Computed values

[PBE] half-Heusler CdCuSb, V_Cd^{×}, 24-atom simulation cell (remark: doubtful: the k-mesh, or the interpolation on it, may be too coarse): electronic density of states near the Fermi level (within about 0.4 eV) = 0.330 states/eV per atom
[PBE] Mo3WGe4Si4 [I4mm]: electronic density of states near the Fermi level (within about 0.4 eV) = 0.175 states/eV per atom
[PBE] IrPtNi2Si4 [Pm]: electronic density of states near the Fermi level (within about 0.4 eV) = 0.296 states/eV per atom
[revTPSS] HfSTe [P3m1], V_Hf^{×}, 27-atom simulation cell: electronic density of states near the Fermi level (within about 0.4 eV) = 0.269 states/eV per atom
[vdW-DF] IrAgSi2 [Pmn2_1]: electronic density of states near the Fermi level (within about 0.4 eV) = 0.344 states/eV per atom
[PBE+D3(BJ)] TiMoS2Se2 [P3m1], V_S^{×} (next to 3 Ti), 24-atom simulation cell: electronic density of states near the Fermi level (within about 0.4 eV) = 0.288 states/eV per atom
[PBEsol] HfTi3N2 [Amm2], As_N (next to 1 Hf and 5 Ti), 1/8 substitution: electronic density of states near the Fermi level (within about 0.4 eV) = 0.516 states/eV per atom
[PBE] GaBi [P4/nmm]: electronic density of states near the Fermi level (within about 0.4 eV) = 0.363 states/eV per atom